r2SCAN run on S2W, tungsten recoil atom, 2H polytype, coordination 6 to S, 150-atom box at 0 K, r2SCAN+rVV10-relaxed lattice, recoil direction about 3° from [10-10], 65° away from a neighbour bond, impact parameter 1.4 Å relative to the W atom 2.8 Å ahead, single 35.7 eV recoil trajectory (remark: not checked against measurements) finished: excess potential energy ΔE_pot over the pristine lattice at the trajectory's highest-energy snapshot = 28.25 eV
rev-vdW-DF2 run on Ir(111), with a quarter layer of O in fcc hollows (2×2), band of the rock of CH3 bonded to Pt (mixed with the bend of CH bonded to two C and Pt; 6 modes per cell) at the reacting site after the step Pt(MeCp)Me3 → C9H15Pt* + H* (Pt(MeCp)Me3 dissociates at a C-H bond of the ring's methyl), 1.0 nm² surface cell (remark: not checked against measurements; the product may have lower forms) finished: IIR per cell (E ⊥ surface) = 12 km/mol
DD-PBE0 on HSE06 geometries run on AlN, Zn_{Al}, charge +1, spin 1, about Cs symmetry, nucleus: Al with 4 N at 1.87 to 1.90 Å, 1.9 Å from the atom with the most spin, mean of 2 alike finished: ²⁷Al CQ = 3.91 MHz, integrated spin magnetization in the atom's Voronoi volume = -0.002 electrons
r2SCAN run on amorphous In-Ga-O with In:Ga = 2:1, Ga atom (bonded to 4 O; 3.54 Å from the defect) at an O vacancy holding two H (charge 0; as two H on metals; the missing O was bonded to 2 In and 1 Ga; nearest metals Ga at 1.9 Å, In at 2.0 Å, In at 2.1 Å, In at 3.4 Å and In at 3.8 Å) (remark: not checked against measurements; a learned potential made the glass; the structure isn't a minimum in HSE06; includes a lasting rearrangement of the glass; with the core hole its sign may differ) finished: initial-state Ga 1s core-level binding energy shift relative to the Ga average in the defect-free film = -0.25 eV, initial-state Ga 1s core-level binding energy shift relative to the same atom in the defect-free structure = -0.17 eV
harmonic transition-state theory on r2SCAN+rVV10//rev-vdW-DF2 run on cleavage of chlorine from surface-bound Al(C2H5)Cl2, with Al(C2H5)Cl and Cl both staying adsorbed, on Ni2Al3(10-11) terminated by aluminum (remark: the same calculation in rev-vdW-DF2 missed its lab check on barriers) finished: log10(k1/s⁻¹), forward step, T = 200 °C = 8.5, log10(k1/s⁻¹), forward step, T = 300 °C = 9.3, log10(k1/s⁻¹), forward step, T = 400 °C = 9.9, log10 of the backward rate constant in site⁻¹ s⁻¹ at 300 °C and unit coverages = 10.0, log10 of the reaction probability per gas-surface collision at 300 °C = 0.0
r2SCAN on HSE06 geometries run on alpha-quartz SiO2 (P3221), C on Si's site next to interstitial Li, charge 0, spin 1/2, about C1 symmetry, nucleus: C with 3 O at 1.32 to 1.40 Å, part of the defect and with the most spin (remark: in a test radical the isotropic part was over 25% off the all-electron value) finished: isotropic ¹³C hyperfine coupling constant = 522 MHz, b(¹³C) (where A∥ = a + 2b) = 74.7 MHz
HSE06 run on rutile O2Sn, Mn_{Sn}, μ_tot(q = 0) = 3 μB, μ_tot(q = -1) = 4 μB (remark: such energies were too low in their lab check) finished: vertical optical ionization energy, electron to the conduction band, initial charge state -1 = 1.58 eV, photon energy of vertical emission on hole capture at charge -1, if radiative = 1.28 eV
PBE0-D3(BJ)/SMD//B3LYP-D4 run on Ge(OH)3-GeH3 germanium cluster model with its Ge-Ge bond oxidized by H2O2 and HF in aqueous solution, explicit solvation +3 H2O, 1 M etchant, components pre-bound, alternative to the lowest path located, stepwise oxidation (remark: this method missed its lab check; rough, as a constrained structure stands in for a saddle; ωB97M-V's barriers for Ge and SiGe are far above those from measured etch rates) finished: ΔG‡ at 25 °C (maximum rise in G from the reactants or any prior minimum) = 109.6 kJ/mol
RPBE run on silicon dangling bond back-bonded to three oxygen atoms near the interface of SiO2 with Si(001), 3.1 Å into the amorphous SiO2 from interface 1, total charge 0, reaction: Si-F + H2O → Si-OH + HF (remark: one path at one site in one model; not checked against measurements) finished: Ea (forward) = 1.57 eV, reverse barrier = 1.20 eV, reaction energy (negative = exothermic) = 0.37 eV
LDA run on a bilayer of BiTeCl (Te-Bi-Cl from the bottom) midway between AbC AbC and AbC BcA stacking, sites lettered from the bottom, anions in capitals (remark: not checked against measurements) finished: ΔE relative to AbC AbC stacking = 25.21 meV per unit cell, vertical distance between the nearest atomic planes of adjacent layers = 3.007 Å, dipole potential step (upper vacuum relative to lower vacuum) = -1695.4 mV
r2SCAN+rVV10 run on Pbcn Hf0.5Zr0.5O2 (011) slab in vacuum (8 cation layers), 2 H2O adsorbed on each side of the slab per 38 Å² cell, Hf and Zr on alternating planes, indexed to a 4.9 × 5.7 × 5.2 Å bulk cell (remark: not checked against measurements; it may have no barrier to the lower form; sensitive to the arrangement of H; only metastable) finished: eff. coordination no., cation layer 7 from the higher-vacuum-level side = 5.8, eff. coordination no., cation layer 8 from the higher-vacuum-level side = 5.1
HSE06 run on wurtzite GaN (P63mc), Cd on Ga's site next to a vacancy of Ga, net spin 2 μB at charge 0 and 3 μB at charge -1, in a metastable form at charge 0 (remark: the same atoms are lower as another defect; may be a broken-symmetry spin state; the spin is unsure; such energies were too low in their lab check) finished: vertical emission energy for radiative capture of an electron by the defect in charge state 0 = 1.75 eV, vertical optical ionization energy, electron to the conduction band, initial charge state -1 = 2.69 eV, photon energy of vertical emission on hole capture at charge -1, if radiative = 0.53 eV, vertical photoionization energy for hole emission from charge state 0 = 1.46 eV
r2SCAN run on regular Si-Si bond near the SiO2/relaxed Si0.25Ge0.75(001) interface, 1.3 Å into the Si0.25Ge0.75 from interface 2, at a site bonded to 1 Ge + 2 O + 1 Si (remark: one site in one model; shallow levels aren't counted) finished: stable charge state q for EF anywhere in the Si0.25Ge0.75 band gap = 0.00 e
r2SCAN run on amorphous In-Ga-O with In:Ga = 1:5, Ga atom (bonded to 4 O; 3.83 Å from the defect) at an O vacancy holding two H (charge +2; as one H on metal and a hydroxyl; the missing O was bonded to 3 Ga; nearest metals Ga at 1.8 Å, Ga at 2.1 Å, Ga at 2.1 Å, Ga at 3.1 Å and Ga at 3.6 Å) (remark: such values missed their lab check; a learned potential made the glass) finished: C_Q (e²qQ/h) of ⁷¹Ga = -18.5 MHz, electric-field-gradient (EFG) asymmetry η = 0.48
HSE06 (relaxed in HSE06) + transition-state theory with r2SCAN prefactors run on interstitial H in amorphous In-Ga-Zn oxide (In:Ga:Zn = 2:1:3), 162-atom sample no. 1 (remark: a learned potential made the glass; the activation energy is too high, to judge by measurements) finished: log10 D0 (cm²/s), q = +1, 100–400 °C = -1.4
HSE06 run on C (Fd-3m), S on C's site next to interstitial H, net spin 0 μB at charge +1 and 1 μB at charge 0 (remark: the carrier changes its orbital on the way; such barriers missed their lab check, and real ones can be far lower) finished: Marcus barrier for conduction-band electron capture by the +1 charge state = 0.34 eV